Simulation summary

- MgZnGe2O6 (R3): PBEsol unit cell dimension a 4.971 Å, length of lattice vector c 13.83 Å, D_calc 5.571 g/cm^3, mean NN distance 1.903 Å, distance from zinc to the closest atom in its first coordination shell 1.990 Å, d_max from Zn to its first coordination shell 1.990 Å
- WNb3O8 (#65): r2SCAN unit cell dimension a 6.989 Å, unit cell dimension b 7.026 Å, length of lattice vector c 5.692 Å, D_calc 7.018 g/cm^3, mean NN distance 1.994 Å, distance from tungsten to the closest atom in its first coordination shell 1.924 Å
- LaPdInO4 (I4mm), at 16 GPa: PBE unit cell dimension a 3.904 Å, length of lattice vector c 11.49 Å, D_calc 8.047 g/cm^3, mean NN distance 2.119 Å, distance from indium to the closest atom in its first coordination shell 2.188 Å, d_max from In to its first coordination shell 2.188 Å
- TaCrS2Se2 (#156), -1.5% (0001) biaxial strain: rev-vdW-DF2 unit cell dimension a 3.216 Å, length of lattice vector c 12.43 Å, D_calc 6.787 g/cm^3, mean NN distance 2.424 Å, distance from chromium to the closest atom in its first coordination shell 2.321 Å, d_max from Cr to its first coordination shell 2.444 Å